Calculated properties

crystal & symmetry & system & functional & remark & result & measured \\
\hline
Sc$_4$Ir$_8$GaAl$_2$Sn & P4/mmm & - & PBEsol & - & heat of formation -0.8 eV atom⁻¹ & - \\
BiInSe & Pnma & temperature: 300 & Boltzmann equation in PET-MAD, on a structure that the potential relaxed and DFT didn't & - & mean phonon thermal conductivity κ$_{ph}$ at 300 K from the Peierls-Boltzmann equation with a learned interatomic potential 2.53 W/m-K; κ$_{ph}$ at 300 K along the most thermally conductive direction, from the BTE using a machine learning potential (MLP) 4.53 W/m-K; smallest principal value of the MLIP-based BTE lattice thermal conductivity tensor at 300 K 1.04 W/m-K; lattice thermal conductivity anisotropy ratio κ$_{max}$/κ$_{min}$ at 300 K (BTE, machine-learned potential) 4.35; average lattice thermal conductivity without isotope scattering at 300 K from the Boltzmann transport equation with a machine-learned interatomic potential 2.54 W/m-K; phonon ⟨Γ/ω⟩ at 300 K (MLIP, BTE) 1.10 % & - \\
Rh3In3Ge4 & Im-3m & (111) surface & r2SCAN & - & work function φ 4.3 eV & - \\
MgBeGeB$_5$ & Cmce & - & HSE06 & - & calculated minimum direct energy gap 2.19 eV & - \\
KNa$_3$Ta$_4$Si$_8$O$_{28}$ & P1 & - & HSE06 & - & calculated minimum direct energy gap 6.00 eV; calculated E$_{gap}$ with SO coupling 5.91 eV & - \\
ordered Mg$_{0.875}$Zn$_{0.125}$O & P4/mmm & - & r2SCAN & - & average volume per atom 9 Å3/atom & - \\
ReRu$_2$IrSi$_6$ & Pbcn & - & r2SCAN & - & average volume per atom 14 Å3/atom & - \\
Hg$_3$GeTe$_5$ & C222$_1$ & - & G0W0 with spin-orbit coupling & - & calculated band-gap energy 0.7 eV & - \\
LiMg11HgAu5Al6O24 & P2/m & - & r2SCAN with independent particles and HSE06's gap, where absorption reaches 1 per μm & by direct transitions alone, 0.57 eV above the indirect gap & photon energy at which the absorption coefficient reaches 1 μm⁻¹ 2.47 eV & - \\
La$_2$Ni$_2$In & P4/mbm & - & r2SCAN & - & intermediate principal plasma energy normalized to the largest 0.83; solar absorptance of a flat surface 39 %; light transmittance τ$_v$ of a layer of thickness 10 nm under daylight illumination 24 %; plasmonic FOM (−Re ε/Im ε) at 633 nm 0.17; reflectance (633 nm) 58 %; reflectivity difference ΔR between polarisations at λ = 633 nm 5 points & - \\
LiBaV$_2$Si$_4$O$_{12}$ & P2$_1$/m & - & r2SCAN+U & - & heat of formation -2.9 eV atom⁻¹ & - \\
Ba$_4$Ni$_3$H$_{12}$ & Im$\bar{3}$m & - & PBEsol & - & calculated band-gap energy 0.0 eV & - \\
bismuth manganite & Cc & - & r2SCAN+U & - & heat of formation -1.7 eV atom⁻¹ & - \\
Zn$_4$TeO$_7$ & F$\bar{4}$3m & - & HSE06 & - & calculated band-gap energy 1.5 eV & - \\
Na$_2$AgAuO$_4$ & P2/m & temperature: 300 & Boltzmann equation in the hybrid HSE06 & - & average lattice thermal conductivity at 300 K from the Boltzmann transport equation (HSE06) 12.44 W/m-K; HSE06 lattice thermal conductivity along the least conductive direction at 300 K 2.50 W/m-K; ratio of the largest to the smallest principal lattice thermal conductivity at 300 K calculated with the HSE06 hybrid functional 12.2; average frequency-normalised phonon broadening at 300 K at the HSE06 level 2.8 %; relative coherence contribution to the lattice thermal conductivity at 300 K (BTE, HSE06) 2.43 % & - \\
YAlN$_2$ & P3$_1$21 & - & HSE06 & - & average volume per atom 13 Å3/atom & - \\
Sr$_4$Mg$_8$In$_3$Ga$_3$Al$_2$N$_{16}$ & Pm & - & HSE06 & - & calculated band-gap energy 2.6 eV & - \\
CaCu$_2$SnGeTe$_4$ & P1 & element: Sn & r2SCAN+rVV10 & - & site-to-site spread in ¹¹⁹Sn isomer shift (δ$_{max}$ − δ$_{min}$) 0.01 mm/s; ¹¹⁹Sn Mössbauer quadrupole splitting ΔE$_Q$ 0.17 mm/s & - \\
Ta3Ir4In2Sb3 & P-43m & (100) surface & r2SCAN+rVV10 & - & E$_{surf}$ 2.1 J m⁻² & - \\
In2Si2O7 & C2/m & - & a calculation of effective masses (r2SCAN on HSE06's structure, without spin-orbit coupling) & - & absolute CBM offset between spin channels 0.00 eV; energy of the next band above the CBM at the same k-point, relative to the CBM 3.56 eV; minimum energy spacing between the highest and second-highest valence bands near the band edge 0.00 eV; minimum eigenvalue of the hole effective-mass tensor 2.43 m0; m$_h$* along the heaviest direction 23.5 m0; energy separation between the VBM and the opposite-spin valence band edge 0.00 eV & - \\
GeNbCl$_8$ & Cmmm & - & G0W0@r2SCAN & - & calculated difference between the direct and fundamental G0W0 band gaps without excitonic effects 0.02 eV & - \\
CdSc2O4 & Fd-3m & temperature: 300 & Boltzmann equation in PET-MAD, on a structure that the potential relaxed and DFT didn't & - & mean phonon thermal conductivity κ$_{ph}$ at 300 K from the Peierls-Boltzmann equation with a learned interatomic potential 14.28 W/m-K; κ$_{ph}$ at 300 K along the most thermally conductive direction, from the BTE using a machine learning potential (MLP) 14.28 W/m-K; smallest principal value of the MLIP-based BTE lattice thermal conductivity tensor at 300 K 14.28 W/m-K; lattice thermal conductivity anisotropy ratio κ$_{max}$/κ$_{min}$ at 300 K (BTE, machine-learned potential) 1.00; average lattice thermal conductivity without isotope scattering at 300 K from the Boltzmann transport equation with a machine-learned interatomic potential 14.46 W/m-K; phonon ⟨Γ/ω⟩ at 300 K (MLIP, BTE) 1.44 % & - \\
BeGa$_2$O$_4$ & P2$_1$/m & temperature: 300 & Boltzmann equation in r2SCAN & - & average lattice thermal conductivity at 300 K from the Boltzmann transport equation with r2SCAN 21.41 W/m-K; smallest principal value of the lattice thermal conductivity tensor at 300 K from the Boltzmann transport equation with r²SCAN 13.41 W/m-K; max-to-min anisotropy ratio of the phonon thermal conductivity at 300 K from r²SCAN BTE calculations 2.63; average frequency-normalised phonon linewidth at 300 K (Boltzmann transport, r2SCAN) 0.86 %; Wigner coherence term as a fraction of the total lattice thermal conductivity at 300 K (r2SCAN, Boltzmann transport) 1.24 % & - \\
defect chalcopyrite mercury gallium selenide & - & - & DD-r2SCANH with spin-orbit coupling & - & calculated band-gap energy 2.0 eV & band gap 1.95 eV (defect chalcopyrite, 298 K) \\